Ni4As3Te2 (R3m), (0001) surface; learned potential, on a structure that it relaxed and DFT didn't; E$_{ads}$(O) (MLIP relaxation and energy): 2.46 eV; adsorption energy E$_{ads}$ of OOH (structure optimized and energy computed with a machine-learning interatomic potential): 4.93 eV; ΔE$_{ads}$(O) − ΔE$_{ads}$(OOH) (MLIP energies, MLIP-relaxed geometry): -2.47 eV
Ni4As3Se2 (R3m), (0001) surface; learned potential, on a structure that it relaxed and DFT didn't; E$_{ads}$(O) (MLIP relaxation and energy): 2.41 eV; adsorption energy E$_{ads}$ of OOH (structure optimized and energy computed with a machine-learning interatomic potential): 5.11 eV; ΔE$_{ads}$(O) − ΔE$_{ads}$(OOH) (MLIP energies, MLIP-relaxed geometry): -2.69 eV
MnP-type platinum monosilicide(011) surface; PET-MAD, on a structure that it relaxed and DFT didn't; E$_{ads}$(O) (MLIP relaxation and energy): -0.33 eV; adsorption energy E$_{ads}$ of CO (structure optimized and energy computed with a machine-learning interatomic potential): -0.59 eV; ΔE$_{ads}$(O) − ΔE$_{ads}$(CO) (MLIP energies, MLIP-relaxed geometry): 0.26 eV